Calculated properties

Within r2SCAN+rVV10, a shorted capacitor of polar (Pca21) HfO2 (111) between Ru(0001) electrodes (10 cation planes thick, hcp Ru strained to fit the film, abrupt single-domain model, polarization counted from cubic fluorite, planes counted from the interface that the polarization points away from) (remark: not checked against measurements) is found to have a N(EF) in cation plane 1 of 0.11 per eV per cation, a N(EF) in cation plane 2 of 0.0054 per eV per cation, a N(EF) in cation plane 3 of 0.00026 per eV per cation, a N(EF) in cation plane 4 of 1.9e-05 per eV per cation, a N(EF) in cation plane 5 of 8.7e-07 per eV per cation and a N(EF) in cation plane 6 of 7.7e-07 per eV per cation.
Within r2SCAN+rVV10, (001)-oriented polar orthorhombic ZrO2 (space group Pca2_1) between short-circuited (110)-oriented molybdenum electrodes (8 cation planes thick, bcc Mo strained to fit the film, abrupt single-domain model, polarization counted from cubic fluorite, with 1/2 H added for each outermost cation at its top interface, polarized away from the top interface, planes counted from the interface that the polarization points away from) (remark: not checked against measurements) is found to have a N(EF) in cation plane 1 of 0.083 per eV per cation, a N(EF) in cation plane 2 of 0.0056 per eV per cation, a N(EF) in cation plane 3 of 0.00027 per eV per cation, a N(EF) in cation plane 4 of 2.3e-05 per eV per cation, a N(EF) in cation plane 5 of 4.8e-05 per eV per cation and a N(EF) in cation plane 6 of 0.00062 per eV per cation.
Within r2SCAN+rVV10, a short-circuited metal-insulator-metal stack (metal: Pd(111), insulator: wurtzite Zn0.67Mg0.33O(0001)) (t = 8 cation layers, ordered zigzag chains of minority cations, fcc Pd strained to film, monodomain, abrupt interfaces, layers numbered along +P) (remark: not checked against measurements) is found to have a N(EF) in cation plane 1 of 0.041 per eV per cation, a N(EF) in cation plane 2 of 0.0033 per eV per cation, a N(EF) in cation plane 3 of 0.00033 per eV per cation, a N(EF) in cation plane 4 of 5.7e-05 per eV per cation, a N(EF) in cation plane 5 of 0.00015 per eV per cation and a N(EF) in cation plane 6 of 0.0011 per eV per cation.
Within r2SCAN+rVV10, a short-circuited RuO2(100)/Hf0.5Zr0.5O2(001)/RuO2(100) capacitor with a polar Pca2_1 film and O-terminated electrodes (8 cation planes thick, ordered alloy, rutile RuO2 strained to fit the film, abrupt single-domain model, polarization counted from cubic fluorite, with 1/2 O removed and 1/2 F added for each outermost cation at its top interface, polarized toward the top interface, planes counted from the interface that the polarization points away from) (remark: not checked against measurements; an electrode reconstructed) is found to have a N(EF) in cation plane 1 of 0.058 per eV per cation, a N(EF) in cation plane 2 of 0.0034 per eV per cation, a N(EF) in cation plane 3 of 0.00044 per eV per cation, a N(EF) in cation plane 4 of 3.1e-05 per eV per cation, a N(EF) in cation plane 5 of 9.2e-06 per eV per cation and a N(EF) in cation plane 6 of 9e-05 per eV per cation.
(0001)-oriented wurtzite Al0.67Sc0.33N sandwiched between bottom Pt(111) and top Au(111) in short circuit (8 cation planes thick, ordered alloy with zigzag chains of the rarer cation, fcc Pt and fcc Au strained to fit the film, abrupt single-domain model, polarized away from the top interface, planes counted from the interface that the polarization points away from) was studied in r2SCAN+rVV10 (remark: not checked against measurements), where its N(EF) in cation plane 1 equals 0.0095 per eV per cation, its N(EF) in cation plane 2 equals 0.0058 per eV per cation, its N(EF) in cation plane 3 equals 0.00068 per eV per cation, its N(EF) in cation plane 4 equals 0.00021 per eV per cation, its N(EF) in cation plane 5 equals 0.00048 per eV per cation and its N(EF) in cation plane 6 equals 0.0011 per eV per cation.
a shorted capacitor of polar (Pca21) Hf0.5Zr0.5O2 (111) between Ru(0001) electrodes (6 cation planes thick, ordered alloy, hcp Ru strained to fit the film, abrupt single-domain model, polarization counted from cubic fluorite, with V in place of all the outermost cations and 1/2 O added for each outermost cation at its top interface, polarized toward the top interface, planes counted from the interface that the polarization points away from) was studied in r2SCAN+rVV10 (remark: not checked against measurements; the film became distorted at an interface), where its N(EF) in cation plane 1 equals 0.077 per eV per cation, its N(EF) in cation plane 2 equals 0.0045 per eV per cation, its N(EF) in cation plane 3 equals 0.00023 per eV per cation, its N(EF) in cation plane 4 equals 0.00063 per eV per cation, its N(EF) in cation plane 5 equals 0.017 per eV per cation and its N(EF) in cation plane 6 equals 1.6 per eV per cation.
Within r2SCAN+rVV10, a shorted capacitor of polar (Pca21) Hf0.5Zr0.5O2 (001) between O-ended IrO2(100) electrodes (8 cation planes thick, ordered alloy, rutile IrO2 strained to fit the film, abrupt single-domain model, polarization counted from cubic fluorite, with 1/2 N added for each outermost cation at its top interface, polarized toward the top interface, planes counted from the interface that the polarization points away from) (remark: not checked against measurements) is found to have a N(EF) in cation plane 1 of 0.056 per eV per cation, a N(EF) in cation plane 2 of 0.0041 per eV per cation, a N(EF) in cation plane 3 of 0.00048 per eV per cation, a N(EF) in cation plane 4 of 3e-05 per eV per cation, a N(EF) in cation plane 5 of 2.2e-05 per eV per cation and a N(EF) in cation plane 6 of 0.00029 per eV per cation.
Within r2SCAN+rVV10, the short-circuited Pt/o-Hf0.5Zr0.5O2/Pt heterostructure (polar Pca2_1 phase, all layers (111)-oriented) (6 cation planes thick, ordered alloy, fcc Pt strained to fit the film, abrupt single-domain model, polarization counted from cubic fluorite, polarized from bottom to top, with one O vacancy just above cation plane 5 from the bottom (by its place in the cubic fluorite), on a site that is threefold in the bulk, one per 45 Å², neutral cell, planes counted from the interface that the polarization points away from) (remark: not checked against measurements; an electrode reconstructed; the vacancy moved to another sort of site, and these values are for that one) is found to have a N(EF) in cation plane 1 of 0.029 per eV per cation, a N(EF) in cation plane 2 of 0.0019 per eV per cation, a N(EF) in cation plane 3 of 0.00011 per eV per cation, a N(EF) in cation plane 4 of 0.00015 per eV per cation, a N(EF) in cation plane 5 of 0.0027 per eV per cation and a N(EF) in cation plane 6 of 0.048 per eV per cation.
Within r2SCAN+rVV10, a short-circuited metal-insulator-metal stack (metal: Ni(111), insulator: wurtzite Al0.67Sc0.33N(0001)) (t = 8 cation layers, ordered zigzag chains of minority cations, fcc Ni strained to film, monodomain, abrupt interfaces, layers numbered along +P) (remark: not checked against measurements) is found to have a N(EF) in cation plane 1 of 0.017 per eV per cation, a N(EF) in cation plane 2 of 0.0028 per eV per cation, a N(EF) in cation plane 3 of 0.00034 per eV per cation, a N(EF) in cation plane 4 of 9.7e-05 per eV per cation, a N(EF) in cation plane 5 of 0.00030 per eV per cation and a N(EF) in cation plane 6 of 0.0014 per eV per cation.
Within r2SCAN+rVV10, a short-circuited metal-insulator-metal stack (metal: Au(001), insulator: wurtzite Al0.67Sc0.33N(0001)) (t = 8 cation layers, ordered zigzag chains of minority cations, fcc Au strained to film, monodomain, abrupt interfaces, layers numbered along +P) (remark: not checked against measurements) is found to have a N(EF) in cation plane 1 of 0.0063 per eV per cation, a N(EF) in cation plane 2 of 0.0030 per eV per cation, a N(EF) in cation plane 3 of 0.00031 per eV per cation, a N(EF) in cation plane 4 of 9.1e-05 per eV per cation, a N(EF) in cation plane 5 of 0.00012 per eV per cation and a N(EF) in cation plane 6 of 0.00050 per eV per cation.